DFT results

Q: What does transition-state theory on r²SCAN+rVV10 give for the reaction Ta(NMe2)5 → Ta(NMe2)4* + NMe2* (Ta(NMe2)5 = pentakis(dimethylamido)tantalum) at a full inhibitor layer of aniline (bound by aniline → C6H6N* + ½ H2; 1.9 per nm²), less one molecule per cell, on Ru (0001), bare (at a gas pressure of 10 Pa, in a 1.57 nm² simulation cell) (remark: not checked against measurements; an unconfirmed saddle; with estimated vibrations)?
A: The lg(A/s⁻¹) for the forward reaction of the adsorbed reactant, T = 250 °C is 9.0 and the base-10 logarithm of the unimolecular rate constant from the adsorbed state in s⁻¹ at 250 °C is 5.6.

Task: estimate the r²SCAN-D4//ωB97X-D3(BJ) result for the gas-phase dissociative electron attachment e⁻ + SiH3(hmds) → SiH3 + hmds⁻ (hmds: bis(trimethylsilyl)amido) (remark: not checked against measurements).
Answer: thermodynamic threshold energy at 0 K 1.76 eV

Q: What does r²SCAN+rVV10 on rescaled rev-vdW-DF2 geometries give for substitutional Zr at the Ni site 0.3 Å below the Ni/Si-terminated NiSi(111) surface (shortest axis b, longest axis c, zirconium relaxes out of the lattice site) (remark: the same calculation in rev-vdW-DF2 missed its lab check on pure metals; a host atom moved far off its site; reference state: metastable, as a structure with a displaced host atom lies lower)?
A: The segregation energy E<sub>seg</sub> with respect to the same type of site at a depth of 4.0 Å (negative if this site is favoured) is -2.52 eV.

Task: estimate the r²SCAN+rVV10//rev-vdW-DF2 result for the reaction CH3C(N)NC(CH2)O* → CH3C(N)NC(CH)O* + H* on Cu(111) (remark: the same calculation in rev-vdW-DF2 missed its lab check).
Answer: reaction barrier measured from the adsorbed reactant 1.35 eV

Task: estimate the DFT (r2SCAN) result for interstitial C in Ni2Si (space group Pnma).
Answer: point-defect relaxation volume from a 192-site supercell calculation 9.2 Å^3, separation between the defect atom and its nearest Si neighbour 1.82 Å and Bader net charge of the carbon atom forming the defect -2.02 e

Q: What does DFT (r2SCAN) give for Br substituting for O in corundum (Al<sub>2</sub>O<sub>3</sub>) (total spin moment of 1 μB in the +2 charge state and 0 μB in the +1 charge state, with a metastable structure in the +2 charge state) (remark: one charge is never the lowest (negative U); one charge would lose its carrier to a band; this method missed its lab check)?
A: The (+2/+1) charge transition level above the VBM is -0.32 eV and the (+2/+1) charge transition level below the CBM is 7.47 eV.

Q: What does LAK on r²SCAN geometries give for an In atom (neighbours O at 2.05, 2.13, 2.19 and 2.20 Å; H at 1.88 Å; nearest metal In at 3.32 Å; 1.88 Å from the defect) at an O vacancy holding one H (charge +1; as H on metal; the missing O was bonded to 3 In; nearest metals In at 2.2 Å, In at 2.2 Å, In at 2.3 Å, In at 3.8 Å and In at 3.8 Å) in In<sub>2</sub>O<sub>3</sub> in the amorphous state (remark: such values missed their lab check, which had only other elements; a learned potential made the glass)?
A: The nuclear quadrupole interaction constant C_Q(¹¹⁵In) is -189 MHz and the EFG asymmetry parameter η is 0.23.

Task: estimate the DFT (r2SCAN) result for a Si-on-Hf antisite in HfSiO<sub>4</sub> (space group I4<sub>1</sub>/amd) (charge -1, C1 symmetry, atom: the defect's Si, with 3 O as neighbours).
Answer: single-atom spring constant k<sub>max</sub> along the stiffest direction with all other atoms clamped 21.6 eV/Å², self-force constant along the middle principal axis with the rest of the lattice frozen 17.0 eV/Å² and on-site force constant along the softest direction (all other atoms fixed) 13.9 eV/Å²

Task: estimate the rev-vdW-DF2 result for As substituting for one Ti atom at a depth of 1.3 Å in Al-terminated γ-TiAl(110) (indices given with respect to the four-atom unit cell) (remark: this method missed its lab check on pure metals).
Answer: energy change on replacing one titanium atom with arsenic drawn from gaseous AsH<sub>3</sub> less 3/2 H<sub>2</sub>, the removed atom going to solid titanium -1.25 eV and segregation energy E<sub>seg</sub> with respect to the same type of site at a depth of 4.2 Å (negative if this site is favoured) -0.49 eV

Q: What does LAK ΔSCF on r²SCAN geometries give for a Hf atom (bonded to 6 O at 2.01 to 2.15 Å; 3.1 Å into the orthorhombic Hf0.5Zr0.5O2 from the electrode's outer plane that the polarization points away from) in a stack of W(001)/Hf<sub>0.5</sub>Zr<sub>0.5</sub>O<sub>2</sub> (orthorhombic)/W(001) + 6.0 O/nm² (remark: atoms' shifts narrowly missed their lab check; one small model of the interface; the stack has a lower, rebuilt form; the oxide's binding energies are probably too high)?
A: The Fermi-referenced Hf 4f binding energy of the solid minus the vacuum-referenced value for HfF<sub>4</sub> gas is -8.46 eV.

Q: What does DFT (PBEsol) give for Ba<sub>2</sub>HfO<sub>4</sub> in the Ruddlesden-Popper structure ((001)-oriented film under -2% biaxial strain, space group I4/mmm, axes of the ideal Ruddlesden-Popper cell with a ≤ b) (remark: not checked against measurements)?
A: The lattice parameter a is 4.066 Å, the cell parameter along the b axis is 4.066 Å, the c lattice parameter is 13.525 Å, the volume per f.u. is 111.80 Å^3 and the average inter-octahedral bond angle at the shared anions is 180.0 degrees.

Q: What does ωB97M-V/SMD//B3LYP-D4 give for the aqueous cleavage of the Si-C bond of Si(OH)3-CH=CH2 (a cluster model of a low-k film, as made or after a plasma) by HF2⁻ (explicit solvation by 3 further H2O, 1 mol dm⁻³ etchant, by an associative mechanism) (remark: this method missed its lab check; the change with temperature is unreliable)?
A: The ΔG‡(80 °C, largest rise from reactants or any earlier minimum) is 130.4 kJ/mol and the common logarithm of the transition-state theory (TST) rate per bond per second in 1 molar etchant at 80 °C is -6.4.